Computed values

When La$_{2}$W$_{4}$Si$_{3}$GeC$_{2}$ (I4mm) is calculated with MS1, the formation energy is -0.30 eV per atom.

When Ba2SrPd6Sn3 (C2/m) is calculated with MS1 (remark: doubtful: it includes the strain energy of another functional's geometry), the formation energy is -0.75 eV per atom.

When AuSeCl (P-1) is calculated with optB86b-vdW (remark: doubtful), the hole mass (harmonic mean over directions) is 1.565 m_e.

We ran SCAN0 on Cu$_{2}$CrS$_{4}$ (P-42m) ((001) plane strained biaxially by -2%) and found that its calculated smallest direct gap is 2.065 eV.

When In2SiBi2 (C2/m) is calculated with PBEsol, the lowest optical phonon at the zone centre (negative if imaginary) is 21.09 cm⁻¹.

When Co$_{3}$Ni (Pm-3m) is calculated with LDA, the lowest optical phonon at the zone centre (negative if imaginary) is 193.4 cm⁻¹.

When CoNi2Ga (P4/mmm) (-1% uniaxial strain along [001]) is calculated with PBEsol, the calculated band gap is 0.00 eV.

When CaYAg$_{2}$Ga$_{4}$ (Amm2) is calculated with r2SCAN+SOC, the formation energy is -0.48 eV per atom.

We ran vdW-DF2 on V2Ir3Sn (P4/mmm) and found that its density of states within about 0.2 eV of the Fermi level is 1.237 states/eV per atom.

We ran HSE06+D3(BJ) on LuSbI$_{6}$ (C2) and found that its mean electron effective mass is 0.76 electron masses.

We ran PBEsol on Rb$_{3}$RhH$_{6}$ (Fm-3m) and found that its shear modulus (Hill average) is 15.01 GPa, its Young's modulus (Hill average) is 37.50 GPa, its elastic constant C11 is 51.45 GPa, its elastic constant C12 is 11.66 GPa and its elastic constant C44 is 12.41 GPa.

We ran HSE06 on CaPdAu (Imma) and found that its volume is 20.2 Å³ per atom.

We ran PBEsol on Ti$_{4}$Mo$_{3}$Rh (Pmmm) and found that its formation energy is -0.30 eV per atom.

When TiAs$_{2}$S$_{6}$ (R3) ((0001) plane strained biaxially by +0.75%) is calculated with HSE06+D3, the calculated band gap is 2.26 eV.

We ran PET-OMAD-S (machine-learned potential) on Y$_{2}$SiTe (P4/mmm) and found that its volume is 26.0 Å³ per atom.

We ran MVS on K$_{2}$Li$_{2}$ThO$_{4}$ (C2/m) (-2.25% biaxial strain parallel to (001), zero out-of-plane strain) and found that its calculated band gap is 4.29 eV.